{"formula": "isolated neutral Rh–Os atom pair", "case": "lowest state identified, spin-unrestricted SCF", "xc": "scalar-relativistic r2SCAN", "spin-squared expectation value ⟨S²⟩ at 0.9 Å": 3.80, "spin-squared expectation value ⟨S²⟩ at 1 Å": 3.78, "spin-squared expectation value ⟨S²⟩ at 1.1 Å": 0.76, "spin-squared expectation value ⟨S²⟩ at 1.2 Å": 0.76, "spin-squared expectation value ⟨S²⟩ at 1.3 Å": 0.76, "spin-squared expectation value ⟨S²⟩ at 1.4 Å": 0.76}
{"formula": "gaseous ScO(OH)", "case": "name: hydroxooxoscandium", "xc": "binary-encounter-Bethe (BEB) theory on Hartree-Fock orbitals with an ωB97M-V threshold", "remark": "not checked against measurements; Hartree-Fock's electronic state may differ from DFT's", "total EI cross section (10 eV) [Å²]": 0.103, "total EI cross section (12 eV) [Å²]": 0.622, "total EI cross section (15 eV) [Å²]": 1.69, "total EI cross section (20 eV) [Å²]": 3.31, "total EI cross section (30 eV) [Å²]": 5.37, "total EI cross section (50 eV) [Å²]": 7.13}
{"formula": "a-SiO2 with a surface OH coverage of 4.1 per nm²", "case": "reaction O-H* + HfCp(NMe2)3 → O-Hf(C5H5)(NMe2)2* + HNMe2 (HfCp(NMe2)3 = (cyclopentadienyl)tris(dimethylamido)hafnium) at a full inhibitor layer of trimethoxy(phenyl)silane (bound by SiPh(OMe)3 + H* → SiC8H11O2* + CH4O; 2.1 per nm²), 1.45 nm² slab cell, gas phase at 10 Pa", "xc": "transition-state theory on optB88-vdW//r2SCAN+rVV10", "remark": "not checked against measurements; an unconfirmed saddle; one patch of a glass that a learned potential made; the slab has a lower form; with estimated vibrations", "Arrhenius parameter Ea for the rate constant from the adsorbed state at 250 °C [eV]": 1.07, "log10 of the rate constant from the adsorbed state in s⁻¹ at 250 °C": -1.7, "lg(k_rev/s⁻¹), T = 250 °C": 10.6, "log10 of the reaction probability at 250 °C": -12.2}
{"formula": "amorphous oxide with a metal composition of In:Ga:Zn = 2:2:1", "case": "O atom (of a hydroxyl; neighbours Ga at 1.89 Å (which has 4 O), Zn at 2.15 Å (5 O); H at 0.967 Å; 0.97 Å from the defect) at interstitial H (charge +1; as a hydroxyl; nearest metals Ga at 2.3 Å, Zn at 2.6 Å, Ga at 2.9 Å, In at 3.1 Å and Ga at 3.2 Å), broadened by 1 eV, energy scale aligned to the experimental peak of ZnO", "xc": "r2SCAN with half a core hole", "remark": "not checked against measurements; a learned potential made the glass; includes a lasting rearrangement of the glass", "σ_peak (O K-edge absorption, 1st of 2 peaks) [Mb]": 1.33, "cross section at the 2nd of 2 maxima in the O K-edge NEXAFS [Mb]": 1.03}
{"formula": "loss of one F atom from adsorbed TiH(NH)F to the N/Ti-terminated TiN(100) surface, leaving TiH(NH)* and F*", "xc": "rev-vdW-DF2", "transition-state Ti–F bond length for the bond being broken [Å]": 3.06, "ν‡ (magnitude of the imaginary frequency, fixed slab) [cm⁻¹]": 42, "total net Bader charge of the adsorbed species in the TS geometry [e]": -0.57, "ZPE correction to the forward barrier [eV]": -0.02}
{"formula": "Si substituting for Co at the coincidence interface of Si-terminated CoSi2(111) with Ru(0001)", "case": "one antisite atom per 0.86 nm², matched at 7:13 surface cells, rotated by 5.2°, Ru strained by 2% and 2%", "xc": "r2SCAN", "remark": "this method missed its lab check; an idealized interface, with no sites tried inside the Ru; the conductor would break within itself first", "Rice–Wang ΔW_sep per antisite atom (CoSi2 fracture surface, < 0 embrittling) [eV]": -0.48, "change in the work of separation per unit area, antisite atom on the CoSi2 fracture surface [J m⁻²]": -0.09}
{"formula": "fifth transition state in the aqueous cleavage of the Si-N bond of Si(NH2)2F-NHSiH3 (a cluster model of silicon nitride) by HCl", "case": "3 further explicit waters, etchant at 1 mol/L, its parts already together, associative path; at this point: Si-N breaks", "xc": "B3LYP-D4/C-PCM", "Si–N(leaving group) distance [Å]": 2.670, "unsigned wavenumber of the imaginary mode [cm⁻¹]": 117}
{"formula": "amorphous Si2N2O with 1.7 NH2, 3.4 OH and 3.4 NH per nm²", "case": "reaction O-H* + Ru(EtCp)2 → O-Ru(EtCp)* + EtCpH (Ru(EtCp)2 = bis(ethylcyclopentadienyl)ruthenium), 1.18 nm² cell", "xc": "r2SCAN+rVV10", "remark": "its edge-sharing tetrahedra may be unusually reactive; one patch of a glass that a learned potential made; the slab has a lower form", "length of the new Ru-O bond in the product [Å]": 1.92}
{"formula": "m-HfO2", "case": "substitutional Cr impurity at the Hf site, μ_tot(q = -1) = 3 μB, μ_tot(q = -2) = 4 μB", "xc": "HSE06", "remark": "such energies were too low in their lab check", "vertical optical ionization energy, electron to the conduction band, initial charge state -2 [eV]": 3.28}
{"formula": "wurtzite GaN", "sg": "P63mc", "case": "Cu on Ga's site, charge +1, spin 3/2, about C3v symmetry, nucleus: N with 1 Cu at 1.96 Å and 3 Ga at 1.97 to 1.98 Å, 1.96 Å from the atom with the most spin, mean of 3 alike", "xc": "DD-PBE0 on HSE06 geometries", "isotropic hyperfine parameter A_iso of ¹⁴N [MHz]": 8.30, "¹⁴N anisotropic hyperfine constant b (A∥ = a + 2b) [MHz]": 5.14, "¹⁴N nuclear quadrupole coupling constant [MHz]": 1.76, "spin density integrated over the atom's Voronoi cell [electrons]": 0.412}
{"formula": "gas-phase EI fragmentation CdI2 + e⁻ → [CdI]⁺ + I + 2e⁻", "xc": "B2GP-PLYP-D3(BJ)//ωB97X-D3(BJ)", "remark": "not checked against measurements", "thermodynamic energy threshold E_thr at 0 K [eV]": 10.95}
{"formula": "the Σ17 (223)[1-10] symmetric tilt grain boundary in bcc Ta", "xc": "PBEsol", "remark": "not checked against measurements; may depend on the cell's size", "ideal work of separation [J m⁻²]": 4.81}
{"formula": "Ag", "sg": "Fm-3m", "case": "free-standing 1.32 nm diameter [110] nanowire, 23 atoms per repeat", "xc": "RPBE on rescaled r2SCAN geometries", "remark": "not checked against measurements", "formation energy per atom relative to the parent bulk crystal at 0 K [eV per atom]": 0.214, "excess energy normalized by the nominal surface area at 0 K [J m⁻²]": 0.62}
{"formula": "diffusion of the Al vacancy along the coincidence interface of RuAl(110) with Si-terminated 3C-SiC(111)", "case": "matched at 13:20 surface cells, rotated by 16.1°, SiC strained by 0.8% and -1.3%", "xc": "PBEsol", "remark": "the same calculation in r2SCAN missed its lab check; an idealized interface; not relaxed in its magnetic state", "lowest-direction migration energy relative to bulk [eV]": 0.11, "migration barrier in the easiest direction minus the bulk's, plus the segregation energy [eV]": -1.37}
{"formula": "gas-phase dissociative ionization e⁻ + Ga(CH2SiMe3)Cl2 → GaCl2⁺ + CH2SiMe3 + 2 e⁻", "xc": "r2SCAN-D4//ωB97X-D3(BJ)", "remark": "not checked against measurements", "thermodynamic energy threshold E_thr at 0 K [eV]": 11.33}
{"formula": "a-Si3N4 slab terminated by NH2 (4.3 nm⁻²) and NH (4.3 nm⁻²)", "case": "HfCl4 adsorbed on a full inhibitor layer of 1,2,4-triazole (bound by triazole + NH2* → C2H2N3* + NH3; 3.4 per nm²), supercell area of 1.16 nm²", "xc": "optB88-vdW//r2SCAN+rVV10", "remark": "not checked against measurements; one patch of a glass that a learned potential made; the slab has a lower form", "molecular adsorption energy (negative if bound) [eV]": -1.54}
{"formula": "bare Co(0001)", "case": "reaction C6H17N2Si* + H2O → SiMe2(NMe2)2 + OH* at a full inhibitor layer of bis(dimethylamino)dimethylsilane (bound by SiMe2(NMe2)2 → SiC6H17N2* + ½ H2; 0.7 per nm²), 1.47 nm² cell", "xc": "rev-vdW-DF2//r2SCAN+rVV10", "remark": "r2SCAN+rVV10 missed its lab check on layers' densities and losses", "surface reaction barrier starting from the adsorbed state [eV]": 1.05, "ETS relative to the separated reactants [eV]": 0.65, "reaction energy from the separated reactants to the adsorbed products [eV]": -0.80, "overall energy change of reaction from isolated reactants to isolated products [eV]": 0.31, "byproduct desorption energy, E_des [eV]": 1.11}
{"formula": "amorphous oxide with a metal composition of In:Ga:Zn = 1:3:2", "case": "H atom (of a hydroxyl; nearest O at 0.983 and 1.83 Å; its O has Ga at 1.85 Å (which has 4 O), Zn at 2.00 Å (3 O)) at interstitial H (charge -1; as a hydroxyl; nearest metals Ga at 2.5 Å, Zn at 2.5 Å, Ga at 2.6 Å, In at 3.0 Å and Zn at 3.4 Å)", "xc": "r2SCAN", "remark": "such values missed their lab check, which had only other elements; a learned potential made the glass; metals trap two of the electrons, and in HSE06 such forms are almost never as stable as charge +1", "²H quadrupole coupling constant C_Q [MHz]": 0.239, "EFG asymmetry parameter η": 0.07}
{"formula": "Ti_Mo–H_ad complex in free-standing monolayer 2H-MoS2", "xc": "HSE06", "remark": "the same atoms are lower as another defect; such values missed their lab check", "acceptor ionization energy (0/-) [eV]": 0.91, "(0/-) level's depth below the conduction band minimum [eV]": 1.32, "position of the 0/-1 defect transition level relative to E_vac [eV]": -5.47}
{"formula": "N2H4* → NH2NH* + H* on Mo(110) precovered with 8.0 O/nm²", "case": "A = 1.12 nm²", "xc": "RPBE//rev-vdW-DF2", "remark": "the barrier may be too high, as the path starts above the reactants' lowest state; any barrier to entering the layer is left out", "transition-state energy referenced to the vapour-phase reactant [eV]": 0.38}
{"formula": "H-passivated Si(100)-2×1 with each dimer atom bonded to one H", "case": "reaction SnCl4 → SnCl3* + Cl*, supercell area of 1.18 nm²", "xc": "r2SCAN+rVV10", "dTS(Cl–Si) of the bond formed in the reaction [Å]": 2.44, "Si-Si distance at the transition state, for a bond that the reaction breaks [Å]": 2.67, "lower bound for the imaginary normal-mode frequency of the first-order saddle point [cm⁻¹]": 256}
{"formula": "T-phase (P4mm) KNbO3 (001) layer between two grounded Au (001) contacts", "case": "17 cation planes thick, ending in NbO2, fcc Au strained to fit the film, abrupt single-domain model, at the interface that the polarization points away from", "xc": "r2SCAN+rVV10", "remark": "not checked against measurements", "distance along the interface normal from the film's last cations to the 1st electrode layer [Å]": 2.94, "corrugation of the electrode plane nearest the film [Å]": 0.07, "net Bader charge on the half of the electrode adjacent to the interface [e/nm²]": -0.57, "average net charge on the film's outermost oxygen atoms from Bader analysis [e]": -1.21, "maximum protrusion of film oxygen beyond the film's outermost cations [Å]": 0.15}
{"formula": "ZnInGaO4", "sg": "R3m", "case": "substitutional B impurity at the In site, ordered host, q = 0, B relaxes off-site to an interstitial-like position next to a vacancy, n_def = 1 × 10²⁰ cm⁻³, isotropic average", "xc": "HSE06 (partly with r2SCAN force constants) + T-matrix and Boltzmann transport", "remark": "the same calculation in r2SCAN missed its lab check; the real, disordered material conducts heat much less well", "lattice thermal conductivity κL at 300 K in the mass-only approximation for defect scattering [W m⁻¹ K⁻¹]": 23.5, "lattice thermal conductivity κL at 300 K including only the force-constant perturbation of the defect [W m⁻¹ K⁻¹]": 16.3}
{"formula": "bare C54-TiSi2(001)", "case": "tetrakis(dimethylamido)hafnium adsorbed on a full inhibitor layer of butylphosphonic acid (bound by BuPO3H2 → PC4H10O3* + H*; 3.8 per nm²), less one molecule per cell,, 1.57 nm² cell, gas at 10 Pa", "xc": "transition-state theory on optB88-vdW//r2SCAN+rVV10", "remark": "not checked against measurements; the slab has a lower form; with estimated vibrations", "common logarithm of the fraction of sites occupied by the intact molecule at equilibrium at 250 °C, disregarding reactions": -5.1}